{"formula": "Nb2WMoS8", "sg": "Pm", "case": "Ta substituting for Nb (site 1 of 2), 1 in 4", "xc": "optB88-vdW", "density of states N(E) averaged over approximately EF ± 0.4 eV [states/eV per atom]": 0.492}
{"formula": "Pb2STe", "sg": "C2/m", "case": "(001) slab, t_film = 21.5 Å", "xc": "HISS", "theoretical band gap Eg [eV]": 1.05}
{"formula": "Nb", "sg": "Cccm", "case": "(001) surface, 21.6 Å film", "xc": "PET-OMat-S (machine-learned potential)", "surface formation energy [J/m²]": 1.81, "experiment": "Nb (Im-3m): mean surface energy = 2.1 J/m² (high temperature, near melting point)"}
{"formula": "BaIrRhB2", "sg": "I-4m2", "xc": "GGA-PBEsol", "remark": "without LO-TO splitting", "ω_max(Γ) [cm⁻¹]": 574}
{"formula": "NbPtCuNi3", "sg": "R3m", "xc": "GGA-PBEsol", "ΔEf [eV atom⁻¹]": -0.34}
{"formula": "scheelite-type ScVO4", "sg": "I4_1/a", "case": "(001) slab, t_film = 5.3 Å", "xc": "HSE", "surface formation energy [J/m²]": 0.47}
{"formula": "rock-salt SnTe", "sg": "Fm-3m", "case": "(11-20) surface, 4.4 Å film", "xc": "CHGNet 0.3.0 (machine-learned potential)", "surface formation energy [J/m²]": 0.10}
{"formula": "RuAl2", "sg": "I4/mmm", "case": "(001) slab, t_film = 8.4 Å", "xc": "PBEsol+DMFT", "maximum dynamically screened moment of a d shell in the paramagnetic state [μB]": 0.080, "maximum instantaneous local moment of a d shell [μB]": 1.372, "quasiparticle mass enhancement": 1.089}
{"formula": "Co2AgS4", "sg": "I41/amd", "case": "P substituting for S, 1 in 16", "xc": "GGA-PBEsol", "substitution energy E_sub [eV]": 0.53}
{"formula": "Zr2Ir2GaAl", "sg": "Amm2", "xc": "PET-OMAD-S (machine-learned potential)", "volume per atom [Å^3/atom]": 16.6}
{"formula": "ScPt2Zn", "sg": "P4/mmm", "xc": "PET-OMAD-S (machine-learned potential)", "Voigt–Reuss–Hill shear modulus [GPa]": 45.79, "VRH Young's modulus [GPa]": 125.2, "c11 [GPa]": 184.3, "c12 [GPa]": 167.5, "c13 [GPa]": 104.0, "c33 [GPa]": 303.9}
{"formula": "Hf4Ti2CN5", "sg": "P3m1", "case": "N(C)⁰, periodic cell with 48 atoms", "xc": "r²SCAN", "average outward displacement of the defect's nearest neighbors [angstrom]": 0.009, "largest displacement of a host atom [angstrom]": 0.026}
{"formula": "CaMg3Cu3", "sg": "P63/m", "xc": "HSE03", "density of states N(E) averaged over approximately EF ± 0.4 eV [states/eV per atom]": 0.323}
{"formula": "SrNiIn4", "sg": "Cmcm", "case": "(110) slab, t_film = 4.3 Å", "xc": "PET-OMat-S (machine-learned potential)", "surface formation energy [J/m²]": 0.66}
{"formula": "SrAuGa2Sn", "sg": "Imm2", "xc": "GGA-PBEsol", "ΔEf [eV atom⁻¹]": -0.55}
{"formula": "Hf4Zr2CN5", "sg": "C2/m", "case": "neutral N vacancy (site 3 of 3), 36-atom cell", "xc": "GGA-PBEsol", "density of states N(E) averaged over approximately EF ± 0.4 eV [states/eV per atom]": 0.292}
{"formula": "BaZnO2", "sg": "Cmcm", "xc": "r²SCAN", "ΔEf [eV atom⁻¹]": -2.26}
{"formula": "Pd7InBi2Te2", "sg": "I4/mmm", "xc": "HSE", "density of states N(E) averaged over approximately EF ± 0.4 eV [states/eV per atom]": 0.320}
{"formula": "ilmenite-type ZnSnO3", "sg": "R-3", "case": "Na substituting for Zn, 1 in 8", "xc": "r2SCAN+D3(BJ)-ATM", "substitution energy E_sub [eV]": 1.66}
{"formula": "La2Sb", "sg": "P4/nmm", "xc": "r²SCAN", "density of states N(E) averaged over approximately EF ± 0.2 eV [states/eV per atom]": 1.026}
{"formula": "PtNi2Si4", "sg": "R-3m", "case": "(11-20) surface, 7.3 Å film", "xc": "SCAN+rVV10", "vacuum work function [eV]": 5.05}
{"formula": "YAu3Ga2", "sg": "C2/m", "xc": "r2SCAN-L", "density of states N(E) averaged over approximately EF ± 0.4 eV [states/eV per atom]": 0.351}
{"formula": "Y3Au2Ag", "sg": "P4/mmm", "case": "V(Au)⁰, periodic cell with 24 atoms", "xc": "v2-sregTM", "density of states N(E) averaged over approximately EF ± 0.4 eV [states/eV per atom]": 0.812}
{"formula": "Ca4PBr5", "sg": "C2/m", "case": "Ge(P), substitution level 1/4", "xc": "r²SCAN", "net μ_spin per cell [μB]": 1, "largest local magnetic moment (spin contribution) [μB]": 0.414}